With ωB97M-V/C-PCM//B3LYP-D4, we obtain for Si–Si bond rupture in aqueous medium with H2F3⁻ as the etching species (silicon represented by the cluster Si(SiH3)(OH)2–SiH3) (1 M etchant, 3 more waters treated explicitly, associative channel) (remark: this method missed its lab check) a Δ‡G at 25 °C (greatest increase from the reactants or any preceding local minimum) of 51.4 kJ mol⁻¹ and a log10 of the Eyring rate constant per bond (s⁻¹) at 25 °C and 1 M etchant of 3.8.

Calculations on the aqueous oxidation of the Si-Si bond of Si(SiH3)F2-SiH3 (a cluster model of silicon) by H2O2 with H3O⁺ (3 further explicit waters, etchant at 1 mol/L, its parts already together, multistep oxidation) with ωB97M-V/SMD//B3LYP-D4 (remark: this method missed its lab check) yield a Δ‡G at 25 °C (greatest increase from the reactants or any preceding local minimum) of 83.3 kJ mol⁻¹ and a log10(k_Eyring/s⁻¹) per bond at 25 °C with 1 mol/L pre-associated etchant of -1.8.

With r²SCAN-D4/SMD//B3LYP-D4, we obtain for the aqueous cleavage of the Ga-P bond of Ga(OH)2(H2O)-PH2 (a cluster model of GaP) by water (4 further explicit waters, in pure water, hydrolysis) (remark: this method missed its lab check; the metal has fewer neighbors than in many solids, so may react far more easily than its film; the metal may hold too few waters; ωB97M-V's barriers on metals are below measured ones) a Δ‡G at 25 °C (greatest increase from the reactants or any preceding local minimum) of 59.1 kJ mol⁻¹ and a base-10 logarithm of the per-bond Eyring rate (s⁻¹) in neat water at 25 °C of 2.4.

Calculations on the Si-Br cleavage reaction between the OH⁻ anion and halogen-etched silicon in aqueous media (cluster model: SiH(SiH3)2-Br) (3 extra explicit H2O, [etchant] = 1 M, direct route, no adduct) with r²SCAN-D4/SMD//B3LYP-D4 (remark: this method missed its lab check; rough, as its top isn't a saddle) yield a Δ‡G at 25 °C (greatest increase from the reactants or any preceding local minimum) of 35.3 kJ mol⁻¹ and a log10 of the Eyring rate constant per bond (s⁻¹) at 25 °C and 1 M etchant of 6.6.